compound, symmetry, method, remark, mixing energy relative to Na2S and Na2Se in the Fm-3m structure [meV atom⁻¹]
ordered Na2Se0.75S0.25, "Pm-3m, No. 221", optB88-vdW, doubtful: it includes the strain energy of another functional's geometry, -0.125